Computed values

- CrCu$_7$ (#225), neutral chromium-on-copper antisite defect (next to 12 Cu), supercell of 32 atoms: r²SCAN+rVV10 density of electronic states g(E) within roughly 0.4 eV on either side of the Fermi level 0.356 states/eV per atom, electron spin polarization in an energy window around E$_F$ -5.20 %, total magnetization of the cell 21.08 μB, largest atomic spin magnetic moment 3.529 μB